Calculated properties

When an O atom (bonded to 2 Ga and 2 Zn at 1.93 to 2.08 Å) in Ga-Zn-O in the amorphous phase (Ga:Zn at. ratio 2:1) (quenched, defect-free, sample ID 8) is calculated with LAK on r2SCAN geometries (remark: such values missed their lab check; a learned potential made the glass), the quadrupole coupling C_Q of ¹⁷O is 2.44 MHz. We ran LAK on r2SCAN geometries on an O atom (neighbours Ga at 1.87 Å (which has 5 O), Ga at 1.95 Å (6 O), Ga at 1.98 Å (5 O), Ga at 2.34 Å (4 O); 3.74 Å from the defect) at an O vacancy (charge 0; the missing O was bonded to 3 Ga; nearest metals Ga at 1.5 Å, Ga at 1.6 Å, Ga at 2.2 Å, Ga at 3.1 Å and Zn at 3.5 Å) in Ga-Zn-O in the amorphous phase (Ga:Zn at. ratio 5:1) (remark: such values missed their lab check; a learned potential made the glass) and found that its quadrupole coupling C_Q of ¹⁷O is -1.39 MHz and its field-gradient asymmetry η is 0.80. We ran LAK on r2SCAN geometries on an O atom (bonded to 2 In and 2 Zn; 3.56 Å from the defect) at interstitial H (charge -1; as H on metal; nearest metals In at 1.8 Å, In at 2.1 Å, In at 2.4 Å, Zn at 3.0 Å and Zn at 3.1 Å) in In-Zn-O in the amorphous phase (In:Zn at. ratio 2:1) (remark: such values missed their lab check; a learned potential made the glass; usually not the lowest form at this charge) and found that its quadrupole coupling C_Q of ¹⁷O is -2.22 MHz. We ran DFT-r2SCAN on an O atom (bonded to 1 Ga and 3 Zn; 2.63 Å from the defect) at an O vacancy holding one H (charge -1; as H on metal; the missing O was bonded to 5 Zn; nearest metals Zn at 2.0 Å, Zn at 2.0 Å, Zn at 2.2 Å, Zn at 2.4 Å and Zn at 2.5 Å) in amorphous Ga-Zn oxide (Ga:Zn = 1:5) (remark: such values missed their lab check; a learned potential made the glass; it may ionize in a larger cell; metals trap two of the electrons, and in HSE06 such forms are almost never as stable as charge +1) and found that its quadrupole coupling C_Q of ¹⁷O is -3.06 MHz and its field-gradient asymmetry η is 0.42. When an O atom (bonded to 1 In, 1 Ga and 2 Zn; 3.22 Å from the defect) at interstitial H (charge -1; as a hydroxyl; nearest metals Ga at 2.5 Å, In at 2.6 Å, Zn at 2.6 Å, Zn at 3.0 Å and In at 3.1 Å) in amorphous In-Ga-Zn oxide (In:Ga:Zn = 3:2:1) is calculated with LAK on r2SCAN geometries (remark: such values missed their lab check; a learned potential made the glass; it may ionize in a larger cell; metals trap two of the electrons, and in HSE06 such forms are almost never as stable as charge +1; includes a lasting rearrangement of the glass), the quadrupole coupling C_Q of ¹⁷O is -2.01 MHz. When an O atom (bonded to 2 In, 1 Ga and 1 Zn; 3.29 Å from the defect) at an O vacancy holding one H (charge -1; as H on metal; the missing O was bonded to 3 In and 1 Ga; nearest metals Ga at 2.0 Å, In at 2.3 Å, In at 2.3 Å, In at 2.4 Å and Ga at 2.8 Å) in amorphous oxide with a metal composition of In:Ga:Zn = 2:3:1 is calculated with DFT-r2SCAN (remark: such values missed their lab check; a learned potential made the glass; it may ionize in a larger cell; metals trap two of the electrons, and in HSE06 such forms are almost never as stable as charge +1; includes a lasting rearrangement of the glass), the quadrupole coupling C_Q of ¹⁷O is -4.19 MHz and the field-gradient asymmetry η is 0.53. When an O atom (bonded to 3 Ga at 1.85 to 1.87 Å) (the lower in coupling of 2 such) in In-Ga-O in the amorphous phase (In:Ga at. ratio 1:5) (quenched, defect-free, sample ID 3) is calculated with r2SCAN with semicore states (remark: such values missed their lab check; a learned potential made the glass), the quadrupole coupling C_Q of ¹⁷O is -3.75 MHz. When an O atom (bonded to 2 Ga and 1 Zn; 3.94 Å from the defect) at an O vacancy holding one H (charge -1; as H on metal; the missing O was bonded to 2 In and 2 Zn; nearest metals Zn at 1.5 Å, In at 1.7 Å, Zn at 2.1 Å, In at 2.5 Å and In at 3.5 Å) in amorphous oxide with a metal composition of In:Ga:Zn = 2:1:3 is calculated with HSE06 on r2SCAN geometries (remark: such values missed their lab check; a learned potential made the glass; it may ionize in a larger cell; metals trap two of the electrons, and in HSE06 such forms are almost never as stable as charge +1), the quadrupole coupling C_Q of ¹⁷O is 5.58 MHz. We ran LAK on r2SCAN geometries on an O atom (bonded to 2 In and 2 Ga; 3.51 Å from the defect) at interstitial H (charge -1; as a hydroxyl; nearest metals Ga at 2.5 Å, Ga at 2.6 Å, In at 2.9 Å, In at 3.1 Å and Ga at 3.3 Å) in In-Ga-O in the amorphous phase (In:Ga at. ratio 1:2) (remark: such values missed their lab check; a learned potential made the glass; it may ionize in a larger cell; metals trap two of the electrons, and in HSE06 such forms are almost never as stable as charge +1) and found that its quadrupole coupling C_Q of ¹⁷O is -1.94 MHz. When an O atom (bonded to 4 In; 3.36 Å from the defect) at an O vacancy (charge +2; the missing O was bonded to 3 In; nearest metals In at 2.3 Å, In at 2.4 Å, In at 2.4 Å, In at 3.2 Å and In at 3.5 Å) in In-Zn-O in the amorphous phase (In:Zn at. ratio 5:1) is calculated with DFT-r2SCAN (remark: such values missed their lab check; a learned potential made the glass), the quadrupole coupling C_Q of ¹⁷O is 1.88 MHz and the field-gradient asymmetry η is 0.33. We ran HSE06 on r2SCAN geometries on an O atom (bonded to 3 Ga; 3.17 Å from the defect) at an O vacancy holding one H (charge -1; as H on metal; the missing O was bonded to 3 Ga; nearest metals Ga at 1.5 Å, Ga at 1.8 Å, Ga at 2.2 Å, Ga at 3.3 Å and Ga at 3.4 Å) in amorphous Ga2O3 (remark: such values missed their lab check; a learned potential made the glass; metals trap two of the electrons) and found that its quadrupole coupling C_Q of ¹⁷O is 5.89 MHz. We ran HSE06 on r2SCAN geometries on an O atom (bonded to 2 In and 2 Ga; 2.69 Å from the defect) at an O vacancy (charge 0; the missing O was bonded to 2 Ga and 1 Zn; nearest metals Ga at 1.6 Å, Zn at 1.7 Å, Ga at 2.2 Å, Ga at 2.6 Å and In at 3.3 Å) in amorphous oxide with a metal composition of In:Ga:Zn = 1:4:1 (remark: such values missed their lab check; a learned potential made the glass) and found that its quadrupole coupling C_Q of ¹⁷O is 2.67 MHz. When an O atom (bonded to 1 In and 2 Ga at 1.91 to 2.10 Å) in amorphous In-Ga oxide (In:Ga = 2:1) (defect-free, quenched sample 4) is calculated with r2SCAN with semicore states (remark: such values missed their lab check; a learned potential made the glass), the quadrupole coupling C_Q of ¹⁷O is 4.38 MHz. We ran DFT-r2SCAN on an O atom (bonded to 1 Ga and 2 Zn; 2.87 Å from the defect) at an O vacancy holding one H (charge +1; as H on metal; the missing O was bonded to 1 In, 1 Ga and 1 Zn; nearest metals Zn at 2.0 Å, Ga at 2.0 Å, In at 2.9 Å, Ga at 3.1 Å and Ga at 3.2 Å) in amorphous oxide with a metal composition of In:Ga:Zn = 1:2:1 (remark: such values missed their lab check; a learned potential made the glass) and found that its quadrupole coupling C_Q of ¹⁷O is 5.41 MHz and its field-gradient asymmetry η is 0.34. When an O atom (bonded to 4 In; 3.26 Å from the defect) at an O vacancy (charge 0; the missing O was bonded to 4 In; nearest metals In at 1.5 Å, In at 2.2 Å, In at 2.2 Å, In at 2.5 Å and In at 3.7 Å) in In-Ga-O in the amorphous phase (In:Ga at. ratio 3:1) is calculated with LAK on r2SCAN geometries (remark: such values missed their lab check; a learned potential made the glass; the sign means little, as η is near 1), the quadrupole coupling C_Q of ¹⁷O is -1.67 MHz. When an O atom (bonded to 4 In; to 2 In and 1 Ga without the defect; 2.11 Å from the defect) at an O vacancy with one H 3.9 Å away (charge -1; as H on metal; the missing O was bonded to 2 In and 1 Ga; the metals nearest to the vacant site are In at 1.6 Å, In at 2.0 Å, In at 2.9 Å, In at 3.5 Å and Ga at 3.5 Å) in amorphous InGaZnO4 of low density (5.24 g/cm³) is calculated with DFT-r2SCAN (remark: such values missed their lab check; a learned potential made the glass; metals trap two of the electrons, and in HSE06 such forms are almost never as stable as charge +1), the quadrupole coupling C_Q of ¹⁷O is 2.72 MHz and the field-gradient asymmetry η is 0.51.